Calculated properties

Within r²SCAN + spin-orbit coupling, monoclinic lithium monophosphide (LiP) in P2<sub>1</sub>/c (remark: The undoped crystal's own electrons and holes change the coefficient by 10 μV/K or more up to 10¹⁸ per cm³ at 900 K, and the second set's often at heavier doping and lower temperature too. Those values hang on the gap, and on giving electrons and holes the same relaxation time. r2SCAN usually makes a gap too narrow. HSE06 gives these bands a gap of 1.49 eV) is found to have a Seebeck coefficient S of the undoped material at 900 K of 81 μV K⁻¹.
monoclinic Fe<sub>6</sub>Al<sub>5</sub>Ge (iron aluminum germanide) in P2/m was studied in r²SCAN (remark: metallic, and in good metals electrons carry most of the heat), where its bulk modulus divided by modulus of rigidity equals 1.61, its longitudinal speed of sound equals 6.51 km/s, its speed of sound (transverse waves) equals 3.79 km/s, its Debye sound velocity v<sub>D</sub> equals 4.20 km/s, its Debye temperature θ<sub>D</sub> equals 539 K and its minimum lattice thermal conductivity κ<sub>min</sub> equals 1.5 W/(m K).
Hole carriers in trigonal zinc sulfide (ZnS) in P3m1 was studied in r²SCAN + spin-orbit coupling, where its absolute Seebeck coefficient S(T = 600 K) at doping level N = 1e+18 cm⁻³ equals 671 μV K⁻¹, its absolute Seebeck coefficient S(T = 600 K) at doping level N = 1e+19 cm⁻³ equals 474 μV K⁻¹ and its absolute Seebeck coefficient S(T = 600 K) at doping level N = 1e+20 cm⁻³ equals 281 μV K⁻¹.
Within r²SCAN, orthorhombic Bi1 Br1 O2 Sr1 in Cmcm is found to have an electron-polaron mass m<sub>pol</sub> of 1.5 mₑ.
cubic Nd<sub>3</sub>Au<sub>3</sub>Sb<sub>4</sub> (neodymium gold antimonide) in I-43d (T/K = 300) was studied in r²SCAN+rVV10, where its phononic part of the thermal conductivity equals 1.8 W/(m K), its isotopically pure κ<sub>ph</sub> equals 1.8 W/(m K), its polycrystalline lattice thermal conductivity (100 nm grain size) equals 1.1 W/(m K), its lattice heat diffusivity equals 1.1 mm²/s, its volumetric specific heat at constant volume equals 1.61 MJ/(m³ K) and its mode-heat-capacity-weighted average anharmonic linewidth as a percentage of frequency equals 1.3.
the interface between a-Al<sub>0.8</sub>P<sub>0.2</sub>O<sub>1.7</sub> and GaN was studied in r²SCAN with hybrid band edges (remark: a learned potential made the glass; this method missed its lab check), where its valence-band offset ΔE<sub>v</sub> (barrier for holes from GaN into Al<sub>0.8</sub>P<sub>0.2</sub>O<sub>1.7</sub>) equals 1.393 eV.
Within DD-RSH-CAM, Si on Ga's site in Cu2Ga2Te3S in C2 is found to have a transition level ε(0/1+) measured from the VBM of 1.55 eV, a transition level ε(0/1+) measured down from the CBM of 0.26 eV, a transition level ε(1-/0) measured from the VBM of 1.55 eV and a transition level ε(1-/0) measured down from the CBM of 0.26 eV.
Within r²SCAN + spin-orbit coupling, cubic Cs<sub>2</sub>LiMoF<sub>6</sub> (cesium lithium molybdenum fluoride) in Fm-3m is found to have a m<sub>orb</sub>(Mo) for M ∥ c of -0.067 Bohr magnetons and a local orbital moment on Mo for spin quantisation along the a axis of -0.067 Bohr magnetons.
A S-on-Bi antisite (S<sub>Bi</sub>) in rhombohedral Bi2 S1 Se2 in R3m (Wyck. 3a, frac. coords. 0 0 0.2) was studied in DD-RSH-CAM, where its transition level ε(1-/1+) measured from the VBM equals 0.57 eV and its transition level ε(1-/1+) measured down from the CBM equals 0.46 eV.
Within r²SCAN + spin-orbit coupling, Tl2MnCl6 in Fm-3m is found to have a m<sub>orb</sub>(Mn) for M ∥ c of 0.003 Bohr magnetons and a local orbital moment on Mn for spin quantisation along the a axis of 0.003 Bohr magnetons.
Within r²SCAN, NZP-type BaZr<sub>4</sub>(PO<sub>4</sub>)<sub>6</sub> (T/K = 300) is found to have a median v<sub>g</sub> (heat carriers) of 1.9 km/s and a median phonon scattering time for heat-carrying modes of 1.4 ps.
Interstitial H in Ge2SiAs3 in C2/m was studied in HSE06, where its transition level ε(1-/1+) measured from the VBM equals 0.67 eV and its transition level ε(1-/1+) measured down from the CBM equals 0.43 eV.
The 193Ir Mössbauer spectrum of Li2AgIrF8 in Cmmm was studied in r²SCAN, where its quadrupole splitting ΔE<sub>Q</sub> of Ir equals -6.12 mm/s, its main component V<sub>zz</sub> of the EFG tensor at Ir equals -36.1 ×10²¹ V/m² and its quadrupole asymmetry parameter for iridium equals 0.80.
orthorhombic W<sub>2</sub>Si (tungsten silicide) in Fddd was studied in r²SCAN, where its real part of the dielectric constant at a wavelength of 633 nm equals 0.11.
monoclinic Ce1 Na3 Sb2 Te6 in C2/m was studied in r²SCAN+rVV10, where its Bader volume averaged over Na sites equals 10.3 Å3, its Bader volume averaged over Ce sites equals 22.9 Å3, its Bader volume averaged over Sb sites equals 25.0 Å3 and its Bader volume averaged over Te sites equals 46.7 Å3.
the Br interstitial at the interface between GaP and the Si(001) substrate (0.84·10¹⁴ at./cm²) was studied in r²SCAN, where its energy change on moving the impurity from bulk silicon to the interface equals -0.08 eV and its segregation energy E<sub>seg</sub> from the GaP interior equals -0.71 eV.
Within r²SCAN, the 197Au Mössbauer spectrum of YAuSb2 in P4/nmm is found to have a quadrupole splitting ΔE<sub>Q</sub> of Au of -0.07 mm/s, a main component V<sub>zz</sub> of the EFG tensor at Au of -0.66 ×10²¹ V/m² and a quadrupole asymmetry parameter for gold of 0.00.
The Mössbauer signal from 193Ir nuclei in rhombohedral Ba<sub>3</sub>SrIrO<sub>6</sub> (barium strontium iridium oxide) in R-3c was studied in r²SCAN, where its quadrupole splitting ΔE<sub>Q</sub> of Ir equals -4.60 mm/s, its main component V<sub>zz</sub> of the EFG tensor at Ir equals -29.1 ×10²¹ V/m² and its quadrupole asymmetry parameter for iridium equals 0.40.
Within r²SCAN + spin-orbit coupling, orpiment (arsenic trisulfide) is found to have an intrinsic electrical conductivity divided by the relaxation time at 900 K of 2.4e-05 ×10¹⁸ per Ω m s.
Ta5VFe4 in P4/mmm was studied in r²SCAN + spin-orbit coupling, where its magnetocrystalline anisotropy K equals -0.59 MJ/m³ and its E<sub>MAE</sub> equals -0.11 meV per magnetic atom.
Within r²SCAN+rVV10 with HSE06 band edges, the Ca<sub>2</sub>Ge(011) (Pnma)/GeTe(11-20) (R3m) interface (remark: this method missed its lab check) is found to have a VBO (Ca<sub>2</sub>Ge relative to GeTe) of 0.08 eV and a CBO (Ca<sub>2</sub>Ge relative to GeTe) of 0.18 eV.
Within r²SCAN with HSE06 band edges, a Sc interstitial (Sc<sub>i</sub>) in rhombohedral Sc<sub>6</sub>MoO<sub>12</sub> (scandium molybdenum oxide) in R-3 (under the most favorable growth conditions for the defect) (remark: further charges may be stable) is found to have a formation energy in the +1 charge state with the Fermi level at the valence band maximum of 0.99 eV.
Ti<sub>3</sub>GaC<sub>2</sub> MAX phase was studied in r²SCAN + spin-orbit coupling (remark: The undoped crystal's own electrons and holes change the coefficient by 10 μV/K or more up to 10²¹ per cm³ at 300 K, up to 10²¹ at 600 K and up to 10²¹ at 900 K, and the second set's often at heavier doping and lower temperature too. Those values hang on the overlap, and on giving electrons and holes the same relaxation time. r2SCAN can close a real gap. HSE06 gives these bands no gap), where its Seebeck coefficient S<sub>c</sub> of the undoped material at 300 K equals 11 μV K⁻¹, its Seebeck coefficient S<sub>c</sub> of the undoped material at 600 K equals 8 μV K⁻¹ and its Seebeck coefficient S<sub>c</sub> of the undoped material at 900 K equals 0 μV K⁻¹.
ThWO4(TeO3) in P21/c was studied in r²SCAN, where its 1D u<sub>rms</sub>(Th) at 298 K equals 0.073 Å, its 1D u<sub>rms</sub>(W) at 298 K equals 0.068 Å, its 1D u<sub>rms</sub>(Te) at 298 K equals 0.077 Å and its 1D u<sub>rms</sub>(O) at 298 K equals 0.098 Å.